Mg3Al4C4S (R-3m, rhombohedral) by DFT-HSE06 → theoretical minimum direct energy gap 3.70 eV
GdFeO3 (P63cm, hexagonal) by r2SCAN+U (remark: the magnetic order is undecided) → largest local moment 6.85 Bohr magnetons, saturation magnetization 0.00 T, magnetic energy difference ΔE = E_other − EFM (lowest-energy other order) -68 meV per magnetic atom [measured: GdFeO3 (orthoferrite (perovskite), Pnma): saturation magnetisation 0.00942 T (298 K, weak net moment of canted antiferromagnet)]
WO2(SeO3) (P21/c, monoclinic) by r2SCAN+D4 → density ρ 5.90 g cm⁻³, energy above the convex hull of competing phases 33 meV atom⁻¹
Cu7Ge (Pmn21, orthorhombic) by DFT-r2SCAN → cell volume per atom 11.8 Å³/atom
TlTiO(AsO4) (Pna21, orthorhombic) by r2SCAN+U → theoretical minimum direct energy gap 3.29 eV
La3BiThO4Te (P4mm, tetragonal), temperature: 300 by DFT-r2SCAN → LTC in the direction of easiest heat flow at room temperature from the phonon Boltzmann equation at the r2SCAN level 7.48 W/(m K), isotope-pure κph at room temperature, averaged over directions (BTE, r2SCAN) 5.84 W/(m K), r2SCAN BTE 4ph share of heat-carrying phonon scattering at room temperature 9.0 %, Λ at κ_cum/κL = 0.5 (r2SCAN phonon BTE, 300 K) 25.0 nm, r2SCAN-BTE κl ∥ a at room temperature 7.48 W/(m K), b-axis lattice thermal conductivity at room temperature from the Boltzmann transport equation with r2SCAN 7.48 W/(m K)
BiRhTe (P213), temperature: 600, bands: hse06 by Boltzmann transport with scattering in proportion to the density of states (r2SCAN's bands fitted to HSE06's, without spin-orbit coupling) → thermopower of the undoped material at 600 K with DOS-proportional scattering 213 uV/K
HfH3 (Pm-3n, cubic) by DFT-r2SCAN → density ρ 11.05 g cm⁻³, energy above the convex hull of competing phases 92 meV atom⁻¹, cohesion energy 3.68 eV/atom, Fermi-level density of states 0.18 per eV per atom
Ti7Al (P-6m2, hexagonal) by DFT-r2SCAN → bulk modulus 119 GPa
Cu3ScGa2O6 (P63/mcm, hexagonal) by r2SCAN+U → shear modulus 55 GPa, modulus of elasticity 148 GPa
KTiTaO5 (Pnma) by DFT-r2SCAN → density ρ 5.13 g cm⁻³, energy above the convex hull of competing phases 20 meV atom⁻¹, cohesion energy 6.52 eV/atom
LiZrSe2 (P63/mmc, hexagonal) by DFT-r2SCAN → shear modulus 40 GPa, modulus of elasticity 98 GPa